Calculated properties

Compound & Space group & Method & Result \\
\hline
Sn₅SiGe₆ & P3m1, no. 156 & r2SCAN & density of states within about 0.4 eV of the Fermi level 0.057 states/eV per atom \\
LaAuPb & P6₃mc, no. 186 & r2SCAN & lattice constant a 4.875 Å; lattice constant c 7.972 Å; density 10.99 g/cm³; mean distance to the nearest neighbour 3.000 Å; shortest distance from Au to its first shell of neighbours 2.919 Å; longest distance from Au to its first shell of neighbours 3.215 Å \\